N occupying the oxygen site in a-InGaZnO₄ cooled from the melt at 270 K/ps, threefold O site in the pristine host, with Ga at 1.82 Å and In at 2.14 and 2.32 Å / DD-PBE0 (remark: a learned potential made the glass; not checked against measurements, and a related check on crystals missed; one site in one model) / reaction energy of filling the O vacancy (negative if favourable) (from ½N2, charge 0 when empty and -1 when filled, Fermi level at the conduction band minimum) 0.03 eV / reaction energy of filling the O vacancy (negative if favourable) (from ½N2, charge +2 when empty and -1 when filled, Fermi level at the conduction band minimum) -0.68 eV